We ran LAK on r²SCAN geometries on an O atom (bonded to 1 In and 3 Zn; 3.83 Å from the defect) at interstitial H (charge -1; as a hydroxyl; nearest metals Zn at 2.4 Å, Zn at 2.5 Å, Zn at 2.5 Å, Ga at 2.5 Å and Zn at 2.9 Å) in In-Ga-Zn oxide (amorphous, 1:1:2 metal atomic ratio) (remark: such values missed their lab check; a learned potential made the glass; it may ionize in a larger cell; metals trap two of the electrons, and in HSE06 such forms are almost never as stable as charge +1) and found that its ¹⁷O quadrupole coupling C_Q (eQV_zz/h) is 2.20 MHz.

We ran HISS + transition-state theory with a kT/h prefactor on an O vacancy near the interface of orthorhombic Hf0.5Zr0.5O2(100) on amorphous SiO2 (0.3 Å into the orthorhombic Hf0.5Zr0.5O2 from interface 2, total charge 0, reaction: the O vacancy + H2 → 2 H on its cations) (remark: one path at one site in one model; an end point may not be fully relaxed; not checked against measurements) and found that its log10 kf (kf in s⁻¹, ZPE-corrected) at 125 °C is 1.3, its log10 kf (kf in s⁻¹, ZPE-corrected) at 400 °C is 6.3, its base-10 logarithm of the reverse rate constant (s⁻¹) including zero-point energy at 125 °C is -6.9 and its base-10 logarithm of the reverse rate constant (s⁻¹) including zero-point energy at 400 °C is 1.4.

When gaseous WCl4(OiPr)2 (name: tetrachlorodiisopropoxotungsten) is calculated with binary-encounter-Bethe (BEB) theory on Hartree-Fock orbitals with an ωB97M-V threshold (remark: not checked against measurements), the rate coefficient for ionization by electron impact (Maxwell–Boltzmann distribution, k_BT_e = 2 eV) is 4.1e-16 m³/s, the rate coefficient for ionization by electron impact (Maxwell–Boltzmann distribution, k_BT_e = 3 eV) is 4.3e-15 m³/s, the rate coefficient for ionization by electron impact (Maxwell–Boltzmann distribution, k_BT_e = 5 eV) is 3.5e-14 m³/s and the rate coefficient for ionization by electron impact (Maxwell–Boltzmann distribution, k_BT_e = 10 eV) is 2.1e-13 m³/s.

We ran r²SCAN on HSE06 geometries on Se on As's site next to a vacancy of Ga in zinc-blende GaAs [F-43m] (charge -1, spin 1/2, about Cs symmetry, nucleus: Ga with 4 As at 2.43 to 2.47 Å, 2.43 Å from the atom with the most spin, mean of 2 alike) (remark: probably depends on the cell's size; the isotropic part lacks core polarization; in a test radical the isotropic part was over 25% off the all-electron value) and found that its ⁶⁹Ga isotropic hyperfine coupling is -25.3 MHz and its anisotropic part (A∥ − a_iso)/2 of the ⁶⁹Ga hyperfine interaction is 1.68 MHz.

We ran one-shot HSE06 on r²SCAN+rVV10 orbitals and geometries on an unsupported 8-cation-layer HfO2 (112) slab cleaved from the tetragonal P42/nmc phase (atomic oxygen chemisorbed as peroxide, 3 per side in each 36 Å² surface cell, axes of the 3.6 × 3.6 × 5.2 Å cell) (remark: not checked against measurements; the bare film is only metastable; it may have no barrier to the lower form; only metastable) and found that its reaction energy per O added to the bare film as a peroxide from O2 (negative if favourable) is 0.442 eV and its IP − IP_bare (each from the bulk valence band edge and averaged over both faces) is 2.61 eV.

When an O atom (bonded to 2 In and 1 Ga; 3.76 Å from the defect) at an O vacancy with one H 2.7 Å away (charge -1; as H on metal; the missing O was bonded to 1 In, 1 Ga and 1 Zn; the metals nearest to the vacant site are Zn at 1.8 Å, In at 1.8 Å, In at 2.8 Å, In at 2.9 Å and Ga at 3.1 Å) in In-Ga-Zn oxide (amorphous, 4:2:3 metal atomic ratio) is calculated with LAK on r²SCAN geometries (remark: such values missed their lab check; a learned potential made the glass; metals trap two of the electrons, and in HSE06 such forms are almost never as stable as charge +1), the ¹⁷O quadrupole coupling C_Q (eQV_zz/h) is 5.77 MHz.

We ran RPBE on r²SCAN geometries on vacancy-mediated osmium diffusion in cubic zirconium mononitride [Fm-3m, no. 225] (substituting for N, as a complex with a vacant N site) (remark: not checked against measurements; activation energies built on it missed their lab check) and found that its migration barrier in all three dimensions is 2.92 eV and its energy of the highest solute–vacancy exchange transition state above the lowest-energy solute–vacancy pair is 1.89 eV.

When the ligand transfer Cl* + HCOOH → HCOO* + HCl, which hands HCOO to a top La atom (originally bonded to 8 Cl) on LaCl3(10-10) surface (1.96 nm² surface cell) is calculated with r²SCAN+rVV10 (remark: this method missed its lab check on barriers), the intrinsic activation energy (relative to the adsorbed reactant) is 1.34 eV, the relative energy of the transition state, with the separated reactants as zero is 0.21 eV and the reverse barrier (from the adsorbed state) is 0.85 eV.